DFT results

compound & system & method & remark & result \\
\hline
amorphous SiO₂ with 4.1 OH/nm² & reaction O-H* + SiMe3Cl → O-SiMe3* + HCl (SiMe3Cl = chlorotrimethylsilane), in-plane cell area 1.45 nm² & optB88-vdW//r²SCAN+rVV10 & r2SCAN+rVV10 missed its lab check on barriers; one patch of a glass that a learned potential made; the slab has a lower form & activation energy Ea referenced to the adsorbed state 1.54 eV; transition-state energy relative to the separated reactants 0.47 eV \\
biaxially strained H-covered Si(001)-(2×1), ε = +1.5% & reaction GeH4(g) + H* → GeH3* + H2(g) (exchange with a surface group; the molecule's Ge atom gives one of its own H atoms to the leaving group, and takes the surface's) at a surface Si atom, in-plane supercell area 2.44 nm² & ωB97M-V//r²SCAN+rVV10 & not checked against measurements; a lower path may exist & Ea (relative to the adsorbed state) 2.33 eV; transition-state energy relative to the separated reactants 2.05 eV; ΔE‡_rev (adsorbed products) 2.34 eV; effective energy barrier including the desorption step (largest climb from any state to any later state) 2.33 eV \\